Simulation summary

[r²SCAN] wurtz-stannite Cu2MgSiS4: B0 = 80 GPa
[r2SCAN+rVV10] cesium hexafluorohafnate in P-3m1, trigonal: B0 = 30 GPa
[r2SCAN+rVV10] RbCu2TaTe4 in Ama2, orthorhombic: B0 = 23 GPa
[r2SCAN+rVV10] trirutile lithium hexafluorotitanate: B0 = 61 GPa
[r²SCAN] Sc5Pt9Si7 in P-6: B0 = 177 GPa
[r2SCAN+rVV10] Cs2LiScI6 in Fm-3m, cubic: B0 = 19 GPa
[r²SCAN] BaPtIn3 in I4mm, tetragonal: B0 = 59 GPa